Simulation summary

## V2Mn3CoSi2 [R3m], (11-20) surface, 3.9 Å film
DFT (r2SCAN) results
remark: doubtful
electron work function: 4.59 eV

## IrCaP, (100) surface slab, about 8 Å thick (on the ordered crystal's own axes)
DFT (r2SCAN) results
electron work function: 3.30 eV

## Fe6Ga2B [P-62m]
MS-B86bl results
magnetization M: 1.52 μB per atom

## Sr5N2S2(010) surface [C2/m], 9.7 Å film
DFT-LDA results
ionization potential (IP): 3.28 eV

## LaCaNaF6 [P3], Vac_{F}^{×} center (next to 2 Ca, 8 F, 1 La and 1 Na), 27-atom cell
HISS results
calculated max. energy gap near EF: 7.543 eV
calculated energy separation between the highest filled and lowest empty states: 1.717 eV
net μ_spin per cell: 1 Bohr magnetons
largest atomic spin magnetic moment: 0.083 Bohr magnetons

## NbHf2Te2 [I4/mmm], Te_{Hf}^{×} center, 25-atom cell, from the pure elements
optPBE-vdW results
remark: doubtful: it includes the strain energy of another functional's geometry
defect formation energy: 1.22 eV

## RhNb, (001) surface slab, about 11 Å thick, with V for the outermost Nb
optB86b-vdW+SOC results
density of electronic states g(E) within roughly 0.2 eV on either side of the Fermi level: 1.024 states/eV per atom
largest atomic spin magnetic moment: 1.289 Bohr magnetons
maximum on-site orbital magnetic moment (absolute value): 0.019 Bohr magnetons

## Zn2CdSe3(010) surface [Cc], 18.4 Å film
DFT (r2SCAN) results
surface formation energy: 0.40 J/m2

## Sr2CeIrO6 [P21/c], (010) surface, 11.7 Å film
DFT (PBEsol) results
surface formation energy: 1.21 J/m2

## MgZn5S5Se [Pm], Au substituting for Zn (site 3 of 5), 1 in 20
r2SCAN+D4 results
net μ_spin per cell: 1 Bohr magnetons
largest atomic spin magnetic moment: 0.250 Bohr magnetons

## Ru2Co3Ni [P3m1], (11-20) surface, 6.5 Å film
PET-OMat-S (machine-learned potential) results
surface formation energy: 2.56 J/m2

## InPdTi(10-10) surface [P63/mmc], 8.0 Å film
DFT (PBEsol) results
electron work function: 4.85 eV

## Ti5Se8 [C2/m]
DFT (r2SCAN) results
a-axis lattice constant: 12.03 Å
b: 7.227 Å
c: 8.622 Å

## GaMnNi2(100) surface [I4/mmm], 5.6 Å film
MS0 results
magnetization M: 1.18 μB per atom

## A15 PdV3, W_{Pd} center, 1 in 8
vdW-DF3-opt2 results
energy of substitution: 0.07 eV

## ordered InP0.5As0.5(100) surface [Pmn21], 10.6 Å film
hybrid DFT (HSE06) results
ionization potential (IP): 5.42 eV

## Al2GaV5, (100) surface slab, about 9 Å thick ({110} on the underlying tetragonal axes), with Zn for the outermost Al
DFT-LDA results
density of electronic states g(E) within roughly 0.2 eV on either side of the Fermi level: 0.887 states/eV per atom

## CaIn2Ge2 [P-3m1], (11-20) surface, 4.4 Å film
optB88-vdW results
calculated E_gap: 0.36 eV

## KPdH [Cmcm]
hybrid DFT (HSE06) results
calculated E_gap: 1.77 eV

## Ge2SnF8, sheet
HISS results
ionization potential (IP): 8.42 eV

## Mo5Ti3(010) surface [C2/m], 9.0 Å film
SevenNet-l3i5 (machine-learned potential) results
surface formation energy: 2.19 J/m2

## thallous nitrite(10-10) surface [P3121], 6.4 Å film
DFT-LDA results
remark: doubtful: it includes the strain energy of another functional's geometry
surface formation energy: 0.24 J/m2

## ReSTe [F-43m], Ge substituting for Re, 1 in 16
optB86b-vdW results
remark: doubtful: the moment doesn't fit the electron count, so bands are partly filled on this k-mesh
net μ_spin per cell: 1.755 Bohr magnetons
largest atomic spin magnetic moment: 0.440 Bohr magnetons

## Pd4AuCu, (110) film, about 12 Å thick
optPBE-vdW results
density of electronic states g(E) within roughly 0.2 eV on either side of the Fermi level: 1.328 states/eV per atom

## Fe3CoPt4 [P4/mmm]
DFT (PBEsol) results
magnetization M: 1.48 μB per atom

## Ti2TaC3 [P-3m1]
DFT (PBEsol) results
ΔEf: -0.89 eV/atom

## ordered Hf2Se0.5S0.5 [P-6m2]
DFT (PBEsol) results
density of electronic states g(E) within roughly 0.4 eV on either side of the Fermi level: 0.469 states/eV per atom

## Sn3Cu2, (0001) surface slab, about 13 Å thick, with Sb for the outermost Sn
PBEsol+SOC results
density of electronic states g(E) within roughly 0.2 eV on either side of the Fermi level: 0.424 states/eV per atom

## GaBP2 [P3m1], Zn substituting for B (site 2 of 2), 1 in 8
hybrid DFT (HSE06) results
calculated max. energy gap near EF: 0.958 eV
calculated energy separation between the highest filled and lowest empty states: 0.000 eV

## Al2Ir3Mo [P4/mmm]
DFT-LDA results
remark: doubtful: it includes the strain energy of another functional's geometry
ΔEf: -0.69 eV/atom

## Cu8Ge [I4/mmm]
DFT (PBEsol) results
density of electronic states g(E) within roughly 0.2 eV on either side of the Fermi level: 0.292 states/eV per atom

## ordered Sn0.125Ge0.75Si0.125 [Cm], Vac_{Ge}^{×} center (site 6 of 6), 32-atom cell
DFT-LDA results
calculated energy separation between the highest filled and lowest empty states: 0.100 eV